Calculated properties

formula & space group & method & result \\
\hline
Na$_{2}$NbReO$_{6}$ & P2$_{1}$/c, No. 14 & HSE06 hybrid DFT & calculated least direct gap 0.58 eV \\
Cu2CrSe4 & P-42m & HSE06 hybrid DFT & calculated least direct gap 0.92 eV; calculated band gap with spin-orbit coupling 0.83 eV; calculated least direct gap with spin-orbit coupling 0.93 eV \\
FeTa2O6 & Pbcn & r²SCAN+U & field gradient Vzz (Fe) 17.3 ×10²¹ V/m²; field gradient's asymmetry (Fe) 0.28; field gradient Vzz (Ta) 16.2 ×10²¹ V/m²; field gradient's asymmetry (Ta) 0.41; quadrupole coupling size (Ta) 1245 MHz; highest NQR line (Ta) 262 MHz \\
ScZrAu$_{2}$Ga$_{2}$ & P-6m2, No. 187 & r2SCAN meta-GGA & shear modulus 56.1 GPa; Young's modulus 146 GPa; Poisson ratio 0.30; density 10.1 g/cm³; hydrostatic bulk modulus 115 GPa; universal anisotropy index 0.25 \\
V$_{6}$CN$_{3}$ & R3, No. 146 & r2SCAN meta-GGA & shear modulus 144 GPa; Young's modulus 371 GPa; Poisson ratio 0.29; density 6.08 g/cm³; hydrostatic bulk modulus 294 GPa; universal anisotropy index 0.13 \\
Ba$_{5}$P & P4/mmm, No. 123 & r2SCAN meta-GGA & energy of formation -0.45 eV/atom \\
Ni5Al3 & Pbam & r2SCAN meta-GGA & nearest neighbours (Ni–Al) 2.38 Å \\
LaZrAl$_{4}$ & F-43m, No. 216 & r2SCAN meta-GGA & plasma frequency 2.68 eV; rms Fermi velocity 4.23 ×10⁵ m/s; resistivity times mean free path 29.7 ×10⁻¹⁶ Ω m² \\
Hf$_{3}$Rh$_{5}$ & Cmmm, No. 65 & r2SCAN meta-GGA & plasma frequency 3.39 eV; rms Fermi velocity 4.01 ×10⁵ m/s; resistivity times mean free path 19.0 ×10⁻¹⁶ Ω m²; lowest plasma frequency 3.26 eV; highest plasma frequency 3.55 eV; resistivity times mean free path along best axis 17.4 ×10⁻¹⁶ Ω m² \\
LaRhGeF & P4/nmm, No. 129 & r2SCAN meta-GGA & resistivity times mean free path along worst axis 242 ×10⁻¹⁶ Ω m² \\
monoclinic MnH2Cl2 & C2/m & r²SCAN+U+rVV10 & mean Bader charge (Mn) 1.45 e; mean Bader charge (H) 0.00 e; mean Bader charge (Cl) -0.72 e \\
Eu3Ga4Ge6 & C2/m & r2SCAN meta-GGA & interband ε2 (0.5 eV) 23; interband ε2 (0.75 eV) 20; interband ε2 (1 eV) 17; interband ε2 (1.25 eV) 15; interband ε2 (1.5 eV) 16; interband ε2 (2 eV) 22 \\